First-principles data

At the DFT-HSE06 level, Ag2ZrCl6 (R-3) shows a calculated band gap of 3.92 eV.
At the DFT-r2SCAN level, monoclinic silver indium fluoride Ag3InF6 (P2_1/c) shows a density of 6.20 g/cm³, an energy above competing phases of 11 meV/atom and a cohesive energy of 3.45 eV/atom.